Pd3Te2 (space group Cmcm), (110)-oriented surface, 3.7 Å thick layer by DFT (PBEsol) (remark: doubtful) => density of states within about 0.2 eV of the Fermi level 0.585 states/eV per atom
CuHf5Rh4 (space group P4/mmm), (110)-oriented surface, 6.9 Å thick layer by r2SCAN meta-GGA => density of states within about 0.2 eV of the Fermi level 0.580 states/eV per atom
AgCo (space group P3m1), (11-20)-oriented surface, 4.0 Å thick layer by HSE06 hybrid DFT (remark: doubtful: the cells may be in different spin or electronic states, so their differences needn't come from the stated change) => density of states within about 0.2 eV of the Fermi level 0.248 states/eV per atom, spin polarisation near the Fermi level 4.12 %, largest spin moment on one atom 2.295 μB
Nb8W (space group I4/mmm), (110) surface, 6.9 Å film by GAM => density of states within about 0.2 eV of the Fermi level 1.326 states/eV per atom
InLa2Pd2 (space group P4/mbm), (100)-oriented surface, 7.8 Å thick layer by HSE06 hybrid DFT (remark: doubtful) => density of states within about 0.2 eV of the Fermi level 0.505 states/eV per atom
MgNiSn2 (space group Cmmm) by DFT-LDA => density of states within about 0.2 eV of the Fermi level 0.344 states/eV per atom, mean Fermi velocity 7.085 10⁵ m/s
GeSb2Ti5 (space group I4/mcm), (101)-oriented surface, 11.5 Å thick layer by DFT (PBEsol) => density of states within about 0.2 eV of the Fermi level 1.130 states/eV per atom
ordered IrIn0.2Ga0.8 (space group P4/mmm), (110)-oriented surface, 8.5 Å thick layer by r2SCAN meta-GGA => density of states within about 0.2 eV of the Fermi level 0.431 states/eV per atom
FeGa3Sc4 (space group P4/mmm) by DFT (PBEsol) => density of states within about 0.2 eV of the Fermi level 0.381 states/eV per atom, shear modulus (Hill average) 53.61 GPa, Young's modulus (Hill average) 135.5 GPa, elastic constant C11 155.2 GPa, elastic constant C12 60.54 GPa, elastic constant C13 77.28 GPa
Co2Cu5 (space group C2/m), (001)-oriented surface, 7.6 Å thick layer by vdW-DF-cx => density of states within about 0.2 eV of the Fermi level 1.320 states/eV per atom, spin polarisation near the Fermi level -73.46 %, largest spin moment on one atom 1.732 μB
YMnSiN, (100) film, about 7 Å thick (on the ordered crystal's own axes), with Fe for the outermost Mn by HSE06 hybrid DFT => density of states within about 0.2 eV of the Fermi level 0.164 states/eV per atom, spin polarisation near the Fermi level -42.68 %, largest spin moment on one atom 2.729 μB
Ti6NO (space group P-31c), (10-10) surface, 8.9 Å film by HSE06 hybrid DFT => density of states within about 0.2 eV of the Fermi level 0.421 states/eV per atom
Sn7Y3 (space group Cmmm), (100)-oriented surface, 8.7 Å thick layer by r2SCAN meta-GGA => density of states within about 0.2 eV of the Fermi level 0.326 states/eV per atom
AuCaZn3 (space group Cmcm), (110)-oriented surface, 10.2 Å thick layer by vdW-DF3-opt2 => density of states within about 0.2 eV of the Fermi level 0.477 states/eV per atom
AgIn4Zr5 (space group P4/mmm), (101)-oriented surface, 9.2 Å thick layer by HSE06 hybrid DFT => density of states within about 0.2 eV of the Fermi level 0.579 states/eV per atom
Ag4AlAu (space group Cmmm), (010)-oriented surface, 12.5 Å thick layer by r2SCAN+SOC => density of states within about 0.2 eV of the Fermi level 0.304 states/eV per atom